Calculated properties

compound, space group, system, theory, remark, result
A15 V3Au, Pm-3n, "Ge substituting for V, 1 in 24", DFT (PBEsol), -, density of states within about 0.4 eV of the Fermi energy 1.292 states/eV per atom
Ti4As3, I-43d, "neutral As interstitial, 28-atom cell, As-rich", rMS-RPBEl, doubtful: it includes the strain energy of another functional's geometry, ΔE_f 4.56 eV
SiGe₂N₄(010), P2₁/m, 4.5 Å slab, HSE06@PBE, -, computed direct band gap 1.822 eV
Rh₄InSn₆, I4̄2m, -, MACE-MPA-0 (machine-learned potential), -, formation energy from the elements -0.40 eV atom⁻¹
CaMg₄Pd₂(001), P4₂/mnm, 8.8 Å slab, DFT (r2SCAN), -, average nearest-neighbor distance 2.700 Å; film thickness (nucleus to nucleus) 6.636 Å; shortest interatomic distance 2.607 Å
Co₂Pt₅Ni₃, C2/m, -, PET-OMat-S (machine-learned potential), -, lowest optical-branch frequency at the BZ center (negative for an imaginary mode) 74.17 1/cm
SrZrGeO₅, C2/c, "neutral interstitial Li atom (Liᵢ), pure-element reservoirs, 32-atom supercell", DFT (r2SCAN), -, ΔE_f 0.90 eV
SrZnGa, Imm2, -, DFT (r2SCAN), -, volume 23.5 Å³/atom
Mg₃Ag₁₂Al, P4/mmm, "neutral Al self-interstitial (Alᵢ), pure-element reservoirs, 32-atom supercell", DFT (PBEsol), doubtful, ΔE_f 2.33 eV
Ga7P3As2Sb2, Cm, "C substituting for P (site 1 of 3), 1 in 9", DFT (r2SCAN), -, length of lattice vector a 6.900 Å; unit-cell parameter b 3.979 Å; c 23.29 Å; mean distance between the dopant and its 4 nearest neighbours 2.064 Å; atomic volume change ΔΩ/Ω_0 -2.550 %
IrBi2, C2/m, -, MACE-MPA-0 (machine-learned potential), -, formation energy from the elements -0.02 eV atom⁻¹
InAl₂NP₂, Imm2, -, hybrid DFT (HSE06), -, average electron effective mass 0.19 m0